DFT results

[DFT (PBEsol)] Zn2Be3Se5 (space group R3m): lowest zone-center optical phonon frequency (negative if imaginary) = 43.76 cm-1, ε∞ (isotropic average) = 6.567, long-wavelength refractive index n∞ averaged over polarisation directions = 2.563, linear birefringence (e-ray index minus o-ray index) = 0.019
[rev-vdW-DF2] CuCo3NbTa (space group R3m): computed energy band gap = 0.00 eV